First-principles data

- Cu1 O6 S2 Sr1 [P2₁]: DFT (r2SCAN) crystallographic density D_x 3.81 g/cc, ΔE vs. competing phases 45 meV per atom, cohesive energy per atom 4.67 eV per atom
- Ge1 Sn2 [Pnma]: DFT (r2SCAN) crystallographic density D_x 5.55 g/cc, ΔE vs. competing phases 34 meV per atom, cohesive energy per atom 3.43 eV per atom, electronic DOS g(E_F) 0.01 per eV per atom
- Zr2W3B3 [P21/m]: DFT (r2SCAN) crystallographic density D_x 12.11 g/cc, ΔE vs. competing phases 83 meV per atom, cohesive energy per atom 7.27 eV per atom, electronic DOS g(E_F) 0.28 per eV per atom
- La2 Te5 Yb2 [C2/m]: DFT (r2SCAN) crystallographic density D_x 6.32 g/cc, ΔE vs. competing phases 30 meV per atom, cohesive energy per atom 4.41 eV per atom, electronic DOS g(E_F) 0.35 per eV per atom
- Mg1 Mo1 Na2 O4 [Pmn2₁]: DFT (r2SCAN) largest site-resolved magnetic moment 0.93 μB, μ_0M_s 0.00 T, energy change from FM to the most stable non-FM ordering -49 meV per magnetic atom
- LiSbSe2 [Cm], (010) surface: DFT (r2SCAN) E_vac − E_VBM 4.92 eV
- Cu3 Mo2 O10 [P2₁/c]: r²SCAN+U energy gain of the most stable altermagnetic configuration over the lowest non-altermagnetic one -0.4 meV per magnetic atom
- LiGd4H3Br8 [Pm]: DFT (r2SCAN) largest site-resolved magnetic moment 6.92 μB, μ_0M_s 0.00 T, energy change from FM to the most stable non-FM ordering -23 meV per magnetic atom